At the r2SCAN+SOC level, a (110) slab of cubic AgAuSn in F-43m, #216 (13.6-Å-thick slab) shows a density of states within about 0.2 eV of the Fermi level of 0.430 states/eV per atom. According to DFT (PBEsol), a (010) slab of orthorhombic Sc5Se4S in Immm, #71 (8.0-Å-thick slab) has a density of states within about 0.2 eV of the Fermi level of 0.580 states/eV per atom. According to r2SCAN meta-GGA, orthorhombic MgPdAg4Au2 in Fmmm, #69 has a density of states within about 0.4 eV of the Fermi level of 0.315 states/eV per atom and an energy of mixing from MgPdAu6 and MgPdAg6 in the I4/mmm structure of -1.995 meV/atom. At the HSE06 hybrid DFT level, an atomically thin sheet of rhombohedral Li2IrCl6 in R-3, #148 (2-layer slab) (remark: doubtful) shows an electron affinity of 6.9 eV. At the r2SCAN+SOC level, the neutral Ag vacancy (4-fold site) in tetragonal Ba2Ag6As5 in I4/mmm, #139 (simulation box of 26 atoms) shows a density of states within about 0.4 eV of the Fermi level of 0.264 states/eV per atom. According to DFT-LDA, a neutral Rh vacancy in RhCoAl2 in Fm-3m (32-atom cell, from the pure elements) (remark: doubtful: it includes the strain energy of another functional's geometry) has a formation energy of 2.2 eV. According to SCAN+rVV10, trigonal Mo4SSe5Te2 in P3m1, #156 has a calculated widest gap near the Fermi level of 0.508 eV and a calculated gap between filled and empty levels of 0.508 eV. According to N12, the (10-11) surface of Au6AgSn8 in R-3 (13.1 Å film) (remark: doubtful) has a density of states within about 0.2 eV of the Fermi level of 0.398 states/eV per atom. At the HSE06 hybrid DFT level, a (110) slab of tetragonal Mg5AgSn4 in P4/mmm, #123 (4.7-Å-thick slab) (remark: doubtful) shows a density of states within about 0.2 eV of the Fermi level of 0.234 states/eV per atom. At the DFT (PBEsol) level, the neutral O vacancy (site 2 of 4) in monoclinic RbEuS2O8 in C2/c, #15 (48-atom supercell, elemental reference states) shows a formation energy of 2.6 eV. According to DFT (PBEsol), a thin (101)-oriented layer of Mg2Y3Sc (film thickness ca. 14 Å, Miller indices {301} in the underlying tetragonal lattice, In substitution at the outermost Mg positions) has a mean distance to the nearest neighbour of 3.220 Å, a height between the outermost atoms of 12.43 Å and a distance from a replaced site to the nearest atom of the rest of the film of 3.153 Å. At the r2SCAN meta-GGA level, tetragonal Ti4AgZn in P4/mmm, #123 shows a density of states within about 0.4 eV of the Fermi level of 0.714 states/eV per atom, a shear modulus (Hill average) of 59.68 GPa, a Young's modulus (Hill average) of 153.9 GPa, an elastic constant C11 of 203.8 GPa, an elastic constant C12 of 52.90 GPa and an elastic constant C13 of 109.6 GPa. At the DFT-LDA level, rhombohedral Zr2B in R3m, #160 shows a density of states within about 0.4 eV of the Fermi level of 0.848 states/eV per atom. At the r2SCAN+D4 level, the neutral Na vacancy in cubic NaSrAs in F-43m, #216 (simulation box of 24 atoms) shows a net spin moment of the cell of 1 μB and a largest spin moment on one atom of 0.091 μB. According to r2SCAN meta-GGA, monoclinic LaLu3Co2Sn5 in Cm, #8 has a volume of 23 Å³/atom. At the r2SCAN meta-GGA level, neutral antisite C on the Al sublattice in rhombohedral Hf2TaAlC3 in R3m, #160 (28-atom supercell, elemental reference states) shows a formation energy of 3.7 eV.